DFT results

Within r2SCAN, Ni substituting for Al at the Σ5 (310)[001] symmetric tilt grain boundary in θ-CuAl2 (1.1 solutes per nm² of boundary) (remark: not checked against measurements; may include another fault beside the boundary) is found to have a segregation energy from the same sort of site in bulk CuAl2 (negative if bound) (most stable site) of -0.95 eV.